Q: What does DFT (r2SCAN) give for interstitial H in amorphous InGaZnO4 of low density (5.24 g/cm³) (charge -1, with H bonded to Ga at 1.61 Å, Ga at 1.79 Å, and 2.26 Å from the nearest O) (remark: a learned potential made the glass; this method's wavenumbers just missed their lab check)?
A: The highest harmonic wavenumber of H is 1733 cm-1 and the Bader charge of H is -0.44 e.